| formula | symmetry | case | theory | remark | result |
|---|---|---|---|---|---|
| m-hafnium oxide | - | W incorporated on the Hf sublattice complexed with the O self-interstitial, charge +1, spin 1/2, about C1 symmetry, nucleus: Hf with 7 O at 2.05 to 2.27 Å, 3.05 Å from the atom with the most spin | r2SCAN on HSE06 geometries | this charge is never the stable one | Voronoi spin population of the atom -0.008 electrons |
| diamond cubic silicon | - | Pt at a substitutional site complexed with a C interstitial, spin magnetic moments of 1 and 0 μB in charge states +1 and 0, respectively, metastable in charge state 0 | r2SCAN + one-dimensional multiphonon theory with HSE06 coupling | the same atoms are lower as another defect; a lower electronic state was found; other routes probably dominate; such values missed their lab check badly, and real capture can be far faster | direct MPE hole capture cross section at 300 K (initial charge 0) 1.7e-17 cm² |
| tantalum nitride (Ta4N5) | #87 | Mo interstitial | RPBE on r2SCAN geometries | not checked against measurements | E_sol(Mo) vs. bulk Mo 2.24 eV |
| hexagonal lanthanum oxide | - | Al incorporated on the La sublattice complexed with Ge incorporated on the La sublattice, lowest-energy configuration for each charge state | DD-r2SCAN | depends on the cell's size; its two charges lie on unlike sites or axes; not checked against measurements | pressure coefficient of the (-1/-3) charge transition level with respect to the valence band edge 56 meV/GPa; shift per unit pressure of the (-1/-3) trap depth measured from the conduction band edge, E_C − E_T -53 meV/GPa |
| bixbyite yttrium oxide | - | Al incorporated on the Y sublattice complexed with N incorporated on the O sublattice, charge +4, C1 symmetry, local vibrational mode: the highest of 6 | HSE06 at r2SCAN's lattice | its lab check passed, but had no case like this | harmonic frequency ω 1267 cm^-1 |
| diffusion of the pair of substitutional C and a vacancy on Si sites along the (211) twin boundary in C11b WSi2 | - | - | DFT (PBEsol) | not checked against measurements | ΔE_m ([1-20]) 1.63 eV; ΔE_m ([21-5]) 1.63 eV; lowest activation energy for migration along the boundary minus that in the bulk -0.29 eV |
| c-[CCHCH(O)CHCH]* + O* → c-[CCCHCH(O)CH]* + OH* on Rh(100) | - | - | RPBE//rev-vdW-DF2 | - | transition-state energy relative to the separately adsorbed reactants 1.21 eV |
| a-InGaZnO4 terminated by OH at an areal density of 6.9 nm⁻² | - | band of the Ga-O stretch of OH bonded to Ga (one mode per cell) at the reacting site before the step O-SiH2(NEt2)* + H2O → O-SiH2(OH)* + HNEt2 (earlier: SiH2(NEt2)2 binds at O-H and loses NEt2 as HNEt2), simulation cell of 1.2 nm² | rev-vdW-DF2 | such values missed their lab check in r2SCAN+rVV10; one small patch, and a learned potential made the glass | harmonic frequency ω 584 cm^-1 |
| neutral complex [Cu(C4H5NO4)(H2O)2] in water | - | square pyramidal, doublet, ligand bound by 1 amine N and 2 carboxyl O; ligand, in any protonation state: L-aspartate | B3LYP-D4/C-PCM with 12 explicit outer waters | - | ⟨r(Cu–N_amine)⟩ 1.996 Å; average bond distance between Cu and the carboxyl O of the ligand 2.152 Å; average copper–water bond length 1.998 Å; number of solute–H···OH₂ hydrogen bonds to the outer waters 5; number of solute–outer water hydrogen bonds with the solute as acceptor 7 |
| tungsten (W) | #223 | Ag impurity | optB86b-vdW on r2SCAN geometries | the same calculation in r2SCAN missed its lab check on differences between solutes | activation energy for vacancy-mediated diffusion at equilibrium, referenced to the most stable site 6.22 eV |
| the aqueous cleavage of the Mo-O bond of MoO2(OH)-OMoO2OH (a cluster model of MoO3) by HF with H3O⁺ | - | 3 further explicit waters, etchant at 1 mol/L, its parts already together, a path on which the metal first binds the new group | B3LYP-D4/C-PCM | this method missed its lab check; rough, as its top isn't a saddle; the metal has fewer neighbors than in many solids, so may react far more easily than its film; the metal may hold too few waters; ωB97M-V's barriers on metals are below measured ones; forms with a further bridge, which can be much lower, were left out | G(top) − G(bottom) at 25 °C for the two points that set the ωB97M-V barrier 42.0 kJ mol⁻¹ |
| Al(CH3)2–H bond-breaking step AlH(CH3)2* → Al(CH3)2* + H* on Al-terminated Al3Ti(110) with 3.6 CH3CH(CH3)O nm⁻² preadsorbed | - | A = 1.4 nm² | harmonic transition-state theory on rev-vdW-DF2 | this method missed its lab check on clean surfaces' barriers; the layer rearranges into a higher form than its reference, and a lower one may exist; an adsorbed state may be short-lived; the barrier may be too low, as DFT didn't follow the whole path | log₁₀ of the forward rate constant k_f (s⁻¹) at 200 °C 5.5; log₁₀ of the forward rate constant k_f (s⁻¹) at 300 °C 7.0; log₁₀ of the forward rate constant k_f (s⁻¹) at 400 °C 8.0; lg(k_rev/s⁻¹) at 300 °C, site-normalised, unit coverages -0.4 |